Crystal & Case & Functional & Remark & ω$_{harm}$ (intensity-weighted mean) [cm^-1] & Anharmonic vibrational frequency in the Morse approximation [cm^-1] & Harmonic band position after H → D exchange [cm^-1] \\
\hline
α-cristobalite SiO$_2$(101) with a single-silanol density of 4.9 nm⁻² & band of the antisymmetric C-H stretch of CH2 bonded to C and N (2 modes per cell) at the reacting site after the step O-SiMe3* + SiH2(NEt2)2 → O-SiH2(NEt2)* + SiMe3(NEt2) (earlier: SiMe3(NMe2) binds at O-H and loses NMe2 as HNMe2), A$_{cell}$ = 1.6 nm² & r2SCAN+rVV10 & such values missed their lab check in r2SCAN+rVV10; the product may have lower forms & 3065 & 2937 & 2270 \\